Computed values

When the point defect Ga_Mg in Ca₃MgO₄ in Cmmm, No. 65 (1/4 substitution) is calculated with GGA-PBEsol, the net spin magnetic moment per cell is 0.987 μB and the max. atomic spin moment m_s is 0.208 μB. When the neutral point defect B_Mn in TaMnB₄ in P6/mmm, No. 191 (48-atom host supercell) is calculated with HSEsol (remark: doubtful), the net spin magnetic moment per cell is 1.47 μB. When the point defect Al_V in palmierite-type strontium orthovanadate (25% Al-doped) is calculated with GGA-PBEsol, the net spin magnetic moment per cell is 2 μB. When a neutral Li interstitial in PbVAsO6 in P312 (27-atom cell) is calculated with r2SCANh, the net spin magnetic moment per cell is 1 μB and the max. atomic spin moment m_s is 0.381 μB. When the point defect S_I (site 2 of 2) in EuLaI₄ in C2/c, No. 15 (1/16 substitution) is calculated with GGA-PBEsol, the net spin magnetic moment per cell is 27.82 μB and the max. atomic spin moment m_s is 6.940 μB. We ran HSE on the neutral point defect V_Am in americium(III) chloride (AmCl₃) in P6₃/m, No. 176 (24-atom host supercell) and found that its net spin magnetic moment per cell is 27 μB and its max. atomic spin moment m_s is 5.588 μB. We ran HSE on the neutral point defect Inᵢ in InAlS₃ in P6₃/mmc, No. 194 (30-atom host supercell) (remark: doubtful) and found that its net spin magnetic moment per cell is 0.500 μB and its max. atomic spin moment m_s is 0.053 μB. When the point defect N_O (1-fold site) in selenium(IV) oxide (SeO₂) in P2₁2₁2₁, No. 19 (1/16 substitution) is calculated with r2SCAN+D3(BJ), the net spin magnetic moment per cell is 1 μB and the max. atomic spin moment m_s is 0.663 μB. When the point defect Be_Ni in nickel(II) orthosilicate spinel (12.5% Be-doped) is calculated with r²SCAN, the net spin magnetic moment per cell is 14 μB and the max. atomic spin moment m_s is 1.678 μB. When the neutral point defect Oᵢ in CoPt₅ in Amm2, No. 38 (36-atom host supercell) is calculated with GGA-PBEsol (remark: doubtful), the net spin magnetic moment per cell is 19.89 μB. We ran LDA on the point defect Bi_Se (site 2 of 2) in ordered SnS₁.₅Se₀.₅ in P3m1, No. 156 (25% Bi-doped) (remark: doubtful) and found that its net spin magnetic moment per cell is 0.139 μB and its max. atomic spin moment m_s is 0.032 μB. When the point defect Au_Sn in rhombohedral cadmium metastannate (1/8 substitution) is calculated with r²SCAN, the net spin magnetic moment per cell is 1 μB and the max. atomic spin moment m_s is 0.356 μB.